{"formula": "cubic GaAs", "case": "Cu(i) center, charge +1, atom: As with 1 Cu at 2.50 Å and 4 Ga at 2.50 Å, 2.5 Å from the defect", "xc": "HSE06 ΔSCF on r²SCAN geometries", "remark": "such values missed their lab check; one k-point can split like atoms by about 0.3 eV", "As 3d core-level shift (CLS) referenced to the ideal bulk crystal [eV]": 0.33}
{"formula": "cubic BAs", "sg": "F-43m, #216", "case": "Sb(B) center, charge +2, atom: As with 3 B at 2.05 Å and 1 Sb at 2.46 Å, 2.5 Å from the defect", "xc": "HSE06 ΔSCF on r²SCAN geometries", "remark": "such values missed their lab check", "As 3d core-level shift (CLS) referenced to the ideal bulk crystal [eV]": 1.32}
{"formula": "Al2O3/In0.5Ga0.5As(110) stack", "case": "As atom (bonded to 1 Al at 2.45 Å, 2 Ga at 2.57 Å and 1 In at 2.67 Å; 0.7 Å into the In0.5Ga0.5As from the interface) in a stack", "xc": "r²SCAN ΔSCF on HSE06 geometries", "remark": "atoms' shifts narrowly missed their lab check; one small model of the interface; the alloy is an ordered stand-in", "As 3d XPS peak shift toward higher binding energy from the average position inside the In0.5Ga0.5As [eV]": 0.25}
{"formula": "α-quartz SiO2", "sg": "P3221", "case": "Al on Si's site next to As on Si's site, charge 0, atom: As with 4 O at 1.64 to 1.70 Å, part of the defect", "xc": "PBEsol ΔSCF on r²SCAN geometries", "remark": "such values missed their lab check", "As 3d BE shift referenced to the arsenic-on-silicon defect with charge +1 [eV]": -1.21}
{"formula": "zinc-blende AlAs", "sg": "F-43m, #216", "case": "Al(As) center, charge -2, atom: As with 4 Al at 2.42 to 2.49 Å, 4.1 Å from the defect", "xc": "HSE06 ΔSCF on r²SCAN geometries", "remark": "such values missed their lab check", "As 3d core-level shift (CLS) referenced to the ideal bulk crystal [eV]": -0.72}
{"formula": "α-Ge", "case": "Si(Ge)–As(Ge) pair, at the measured lattice, charge +1, atom: As with 1 Si at 2.43 Å and 3 Ge at 2.50 Å, part of the defect", "xc": "HSE06 ΔSCF on r²SCAN geometries", "remark": "such values missed their lab check; one k-point can split like atoms by about 0.3 eV", "As 3d BE shift referenced to the arsenic-on-germanium defect with charge +1 [eV]": 0.05}
{"formula": "CuAu-type In0.5Ga0.5As", "case": "H(i)–Vac(In) pair, In and Ga in alternate (001) planes (the real alloy is mostly random), charge -2, atom: As with 1 H at 1.51 Å, 2 Ga at 2.49 Å and 1 In at 2.64 Å, 1.5 Å from the defect", "xc": "r²SCAN ΔSCF", "remark": "such values missed their lab check; one k-point can split like atoms by about 0.3 eV", "As 3d core-level shift (CLS) referenced to the ideal bulk crystal [eV]": 0.04, "As 3d initial-state CLS vs. defect-free bulk [eV]": -0.17, "final-state contribution to the As 3d core-level shift relative to the perfect crystal [eV]": 0.21}
{"formula": "diamond cubic Si", "case": "As(Si)–As(Si) pair, charge 0, atom: As with 3 Si at 2.35 Å, part of the defect", "xc": "PBEsol ΔSCF on r²SCAN geometries", "remark": "such values missed their lab check; one k-point can split like atoms by about 0.3 eV", "As 3d BE shift referenced to the arsenic-on-silicon defect with charge +1 [eV]": -1.26}